Task: estimate the MVS result for RuPt2Ni2Ga5 in P4mm, tetragonal.
Answer: electronic density of states near the Fermi level (within about 0.2 eV) 0.371 states/eV per atom

Task: estimate the r2SCAN result for Cs3Tl2GaO6 in C2/m (+0.75% biaxial strain in the (010) plane).
Answer: CBM effective mass 0.31 m_0

Q: What does r2SCAN give for Rh2CuAl in P2/m, monoclinic?
A: The formation energy per atom is -0.41 eV/atom.

Q: What does optPBE-vdW give for Cd2SnS3 in P-3m1, trigonal?
A: The formation energy per atom is -0.62 eV/atom.

Task: estimate the PET-OMAD-S (machine-learned potential) result for BeCu2TiSe4 in I-42m, tetragonal.
Answer: c44 20.82 GPa, ν (Hill average) 0.394, polycrystalline longitudinal sound velocity 4.308 km/s, aggregate shear-wave velocity V_S 1.801 km/s and Debye characteristic temperature from elastic data 223.5 K

Task: estimate the r2SCAN result for GaInPAs in P2221, orthorhombic.
Answer: cell volume per atom 24.2 Å³/atom

Q: What does r2SCAN give for Ca2Pd3AgSn4 in P-4m2, tetragonal (remark: doubtful: the k-mesh, or the interpolation on it, may be too coarse)?
A: The electronic density of states near the Fermi level (within about 0.2 eV) is 0.420 states/eV per atom.

Task: estimate the r2SCAN result for Hf2S (dihafnium sulfide) in P63/mmc, hexagonal ([1-100] axis strained uniaxially by -1.6%).
Answer: cell volume per atom 19.2 Å³/atom